First-principles data

MgScAlHfO6 (R3) (on the lattice of MgAlGaHfO6) was studied in hybrid DFT (HSE06) (remark: doubtful), where its CBM effective mass equals 1.65 m_0.